Computed values

When Pt8RuFe2 [C2/m] is calculated with DFT (r2SCAN), the volume is 14.8 Å³ per atom.